Computed values

According to r2SCAN+rVV10, EuGa2Te4 (Cccm) (remark: the magnetic order is undecided) has a maximum local moment m<sub>max</sub> of 6.91 μB, a saturation magnetization of 0.00 T, an abs(P(E<sub>F</sub>)) of 0.00 % and an energy gain of the FM state over the most stable alternative spin configuration of -1 meV per magnetic atom.